Calculated properties

intermetallic Fe4Zn3(001) slab (space group I4/mmm), 10.0 Å thick; HSE06; calculated band gap: 0.0 eV
strontium uranium oxide SrUO4 (space group R-3m), (11-20) face, 5.8 Å thick; HISS; calculated band gap: 4.1 eV
K6Na6Pt6SbTe11 (space group Cm); r2SCAN+rVV10; highest spin moment of any atom: 0.242 μB
CoPt3 (space group R-3m); r2SCAN; formation energy per atom: -0.1 eV/atom
magnesium cobalt arsenide MgCoAs (space group Pnma), (110) face, 8.4 Å thick; PBEsol; total magnetic moment per atom: 0.1 μB/atom
cesium manganese indium chloride CsMnInCl6 (space group P312), (11-20) face, 6.5 Å thick; r2SCAN; highest spin moment of any atom: 4.398 μB
hafnium nickel phosphide Hf2Ni12P7 (space group P-6), tantalum at the hafnium position (Ta(Hf)) (15-fold site), 1 of 4 replaced; HSE06; density of electronic states g(E) within roughly 0.4 eV on either side of the Fermi level: 0.232 states/eV per atom
Ga3Al2N2P3(010) slab (space group Cm), 5.3 Å thick; HSE06; nearest-neighbor distance averaged over all atoms: 2.015 Å; vertical distance between the film's topmost and bottommost nuclei: 4.274 Å; minimum distance between any two atoms: 1.805 Å
intermetallic MoPt2(100) slab (space group Immm), 5.5 Å thick; MEAM (force field); γ_surf: 2.5 J/m^2
scandium cobalt arsenide Sc5Co2As (space group Fmmm), phosphorus at the arsenic position (P(As)), 1 of 4 replaced; r2SCAN; substitutional energy: -0.1 eV
Cu4Cd2HfSnS8 (space group Amm2); MACE-MPA-0 (machine-learned potential); formation energy per atom: -0.6 eV/atom
Bi2Sb4Se3Te6 (space group P3m1), lead at the bismuth position (Pb(Bi)) (next to 6 Te), 1 of 6 replaced; N12 (remark: doubtful: it includes the strain energy of another functional's geometry); substitutional energy: 0.3 eV
SrTiF6 (space group Fm-3m), In substituting for Ti, 1 in 4; r2SCAN; lattice parameter a: 8.669 Å; mean dopant–neighbour distance over the 6 closest atoms: 2.034 Å; relative change in volume per atom: 3.113 %
AgCu3In (space group P-1), neutral Cu vacancy (site 1 of 4), 30-atom cell, from the pure elements; SG4 (remark: doubtful: it includes the strain energy of another functional's geometry); formation enthalpy: 0.9 eV
CaF2-type PtAl2, chromium at the platinum position (Cr(Pt)), 1 of 8 replaced; HSE06; density of electronic states g(E) within roughly 0.4 eV on either side of the Fermi level: 0.357 states/eV per atom; spin polarization near E_F: -4.59 %; total magnetic moment per cell: 5.178 μB; highest spin moment of any atom: 4.039 μB
Ga2B3P5 (space group Cm); DD-r2SCANH; median optical transition energy E_med: 6.022 eV